- Ta4 V3 (#191), neutral missing Ta atom (15-fold site), 28-atom cell, V-rich: r²SCAN+SOC (remark: doubtful: it includes the strain energy of another functional's geometry) formation energy 4.70 eV
- C2 Cu1 Sb1 Sc4 (#187), neutral Sb-on-Cu antisite defect, 32-atom cell, from the pure elements: vdW-DF3-opt1 (remark: doubtful: it includes the strain energy of another functional's geometry) formation energy -2.08 eV
- Ag1 O2 Pd1 (#12), neutral Ag-on-Pd antisite defect (6-fold site), 24-atom cell, from the pure elements: optB88-vdW (remark: doubtful: it includes the strain energy of another functional's geometry) formation energy 2.18 eV
- Cd1 In4 Mg1 O8 (#12), neutral missing In atom (4-fold site), 28-atom cell, from the pure elements: HSE06 (remark: doubtful: it includes the strain energy of another functional's geometry) formation energy 8.62 eV
- C2 Si1 Zr4 (#11), neutral missing Zr atom (16-fold site), 28-atom cell, from the pure elements: PET-OMat-S (machine-learned potential) formation energy 3.79 eV
- Ag1 Al1 Cu2 Sc4 (#166), neutral missing Al atom, 32-atom cell, from the pure elements: r²SCAN+SOC (remark: doubtful: it includes the strain energy of another functional's geometry) formation energy 1.78 eV
- Ca2 Cu1 Ni3 Si2 (#156), neutral Si-on-Cu antisite defect, 32-atom cell, from the pure elements: r²SCAN+rVV10 (remark: doubtful) formation energy -0.48 eV
- Al2 Ge2 O7 (#11), neutral Al-on-Ge antisite defect (site 1 of 2), 44-atom cell, from the pure elements: LDA (remark: doubtful: it includes the strain energy of another functional's geometry) formation energy -1.84 eV
- Ga1 Pt1 Rh6 (#12), neutral Pt-on-Ga antisite defect, 32-atom cell, from the pure elements: vdW-DF3-opt2 (remark: doubtful: it includes the strain energy of another functional's geometry) formation energy 1.05 eV
- RbEuS2O8 (C2/c), neutral O vacancy (site 2 of 4), 48-atom cell, from the pure elements: r2SCAN formation energy 2.68 eV
- Tl3CoCl5 (I4/mcm), neutral Tl vacancy (10-fold site), 36-atom cell, from the pure elements: r2SCAN formation energy 2.41 eV
- Al6 Ti1 W1 (#12), neutral missing Al atom (next to 8 Al, 3 Ti and 1 W), 24-atom cell, from the pure elements: LAK (remark: doubtful: it includes the strain energy of another functional's geometry) formation energy 2.36 eV